{"formula": "electron-attachment-induced cleavage of vapor-phase SiF₂ into neutral SiF and the atomic fluorine anion", "xc": "ωB97M-V//ωB97X-D3(BJ)", "remark": "not checked against measurements", "thermodynamic threshold (T = 0 K) [eV]": 3.33}
{"formula": "gas-phase ion-pair formation e⁻ + MgH(iPr) → Mg(iPr)⁺ + H⁻ + e⁻", "xc": "r2SCAN-D4//ωB97X-D3(BJ)", "remark": "not checked against measurements", "thermodynamic threshold (T = 0 K) [eV]": 8.45}
{"formula": "the gas-phase ion-pair formation e⁻ + SbFBr → SbF⁺ + Br⁻ + e⁻", "xc": "CCSD(T)//ωB97X-D3(BJ)", "remark": "not checked against measurements", "thermodynamic threshold (T = 0 K) [eV]": 8.04}
{"formula": "polar dissociation of an isolated CClBr₂ molecule to CClBr⁺ and Br⁻ by electron impact", "xc": "B2GP-PLYP-D3(BJ)//ωB97X-D3(BJ)", "remark": "not checked against measurements", "thermodynamic threshold (T = 0 K) [eV]": 7.91}
{"formula": "F-loss channel forming NbCl₄⁻ in DEA to gaseous NbFCl₄", "xc": "ωB97M-V//ωB97X-D3(BJ)", "remark": "not checked against measurements", "thermodynamic threshold (T = 0 K) [eV]": 1.72}
{"formula": "electron-attachment-induced cleavage of vapor-phase PH(CF₃) into neutral P(CF₃) and the atomic hydrogen anion", "xc": "r2SCAN-D4//ωB97X-D3(BJ)", "remark": "not checked against measurements", "thermodynamic threshold (T = 0 K) [eV]": 2.57}
{"formula": "gas-phase dissociative electron attachment e⁻ + AlH(NMe2) → AlH⁻ + NMe2", "xc": "PBE0-D3(BJ)//ωB97X-D3(BJ)", "remark": "not checked against measurements", "thermodynamic threshold (T = 0 K) [eV]": 2.19}
{"formula": "gas-phase dissociative electron attachment e⁻ + n-C6H14 → nPr⁻ + nPr", "case": "parent molecule: hexane", "xc": "r2SCAN-D4//ωB97X-D3(BJ)", "remark": "not checked against measurements", "thermodynamic threshold (T = 0 K) [eV]": 3.53}
{"formula": "H-loss channel forming CF₃S⁻ in DEA to gaseous CF₃SH", "case": "parent molecule: trifluoromethanethiol", "xc": "CCSD(T)//ωB97X-D3(BJ)", "remark": "not checked against measurements", "thermodynamic threshold (T = 0 K) [eV]": 0.53}
{"formula": "the gas-phase dissociative electron attachment e⁻ + Zn(nPr) → Zn + nPr⁻", "xc": "r2SCAN-D4//ωB97X-D3(BJ)", "remark": "not checked against measurements", "thermodynamic threshold (T = 0 K) [eV]": 0.73}
{"formula": "the gas-phase ion-pair formation e⁻ + CoCl(CO)2 → Co(CO)2⁺ + Cl⁻ + e⁻", "xc": "CCSD(T)//ωB97X-D3(BJ)", "remark": "not checked against measurements", "thermodynamic threshold (T = 0 K) [eV]": 7.29}
{"formula": "the gas-phase ion-pair formation e⁻ + IrCp(CO)(PMe3) → Ir(CO)(PMe3)⁺ + Cp⁻ + e⁻", "xc": "B2GP-PLYP-D3(BJ)//ωB97X-D3(BJ)", "remark": "not checked against measurements", "thermodynamic threshold (T = 0 K) [eV]": 9.11}
{"formula": "the gas-phase dissociative electron attachment e⁻ + SiH(NEt2)2 → SiH(NEt2) + NEt2⁻", "xc": "ωB97M-V//ωB97X-D3(BJ)", "remark": "not checked against measurements", "thermodynamic threshold (T = 0 K) [eV]": 1.38}
{"formula": "Ga(OH)₂⁺ + H + 2e⁻ channel in electron ionization of gaseous GaH(OH)₂", "xc": "B2GP-PLYP-D3(BJ)//ωB97X-D3(BJ)", "remark": "not checked against measurements", "thermodynamic threshold (T = 0 K) [eV]": 11.06}
{"formula": "Fe(PF₃)₂⁺ + PF₃ + 2e⁻ channel in electron ionization of gas-phase Fe(PF₃)₃", "xc": "B2GP-PLYP-D3(BJ)//ωB97X-D3(BJ)", "remark": "not checked against measurements; spin-contaminated", "thermodynamic threshold (T = 0 K) [eV]": 7.85}
{"formula": "the gas-phase dissociative electron attachment e⁻ + TeH(iPr) → Te(iPr)⁻ + H", "xc": "B2GP-PLYP-D3(BJ)//ωB97X-D3(BJ)", "remark": "not checked against measurements", "thermodynamic threshold (T = 0 K) [eV]": 0.92}
{"formula": "gas-phase ion-pair formation e⁻ + SiCpCl → SiCp⁺ + Cl⁻ + e⁻", "xc": "B2GP-PLYP-D3(BJ)//ωB97X-D3(BJ)", "remark": "not checked against measurements", "thermodynamic threshold (T = 0 K) [eV]": 5.93}
{"formula": "electron-attachment-induced cleavage of vapor-phase InCl(NH₂)₂ into neutral In(NH₂)₂ and the atomic chlorine anion", "xc": "ωB97M-V//ωB97X-D3(BJ)", "remark": "not checked against measurements", "thermodynamic threshold (T = 0 K) [eV]": 0.50}
{"formula": "gas-phase dissociative ionization e⁻ + Mo(NtBu)2Cl → Mo(NtBu)Cl⁺ + NtBu + 2 e⁻", "xc": "PBE0-D3(BJ)//ωB97X-D3(BJ)", "remark": "not checked against measurements", "thermodynamic threshold (T = 0 K) [eV]": 11.59}
{"formula": "gas-phase ion-pair formation e⁻ + AlBr3(thf) → AlBr3⁻ + THF⁺ + e⁻", "case": "thf: tetrahydrofuran", "xc": "PBE0-D3(BJ)//ωB97X-D3(BJ)", "remark": "not checked against measurements", "thermodynamic threshold (T = 0 K) [eV]": 8.94}
{"formula": "gas-phase dissociative ionization e⁻ + InMe2(NEt2) → InMe2 + NEt2⁺ (rearranged) + 2 e⁻", "xc": "B2GP-PLYP-D3(BJ)//ωB97X-D3(BJ)", "remark": "not checked against measurements", "thermodynamic threshold (T = 0 K) [eV]": 7.78}
{"formula": "gas-phase dissociative electron attachment e⁻ + ZnEtI → ZnI + C2H5⁻", "xc": "PBE0-D3(BJ)//ωB97X-D3(BJ)", "remark": "not checked against measurements", "thermodynamic threshold (T = 0 K) [eV]": 3.07}
{"formula": "dissociative electron attachment to gas-phase ReS yielding S⁻ and Re", "xc": "B2GP-PLYP-D3(BJ)//ωB97X-D3(BJ)", "remark": "not checked against measurements; a ground state's spin is unsure", "thermodynamic threshold (T = 0 K) [eV]": 1.77}
{"formula": "gas-phase dissociative ionization e⁻ + BEt2 → BEt⁺ (rearranged) + C2H5 + 2 e⁻", "xc": "r2SCAN-D4//ωB97X-D3(BJ)", "remark": "not checked against measurements", "thermodynamic threshold (T = 0 K) [eV]": 11.26}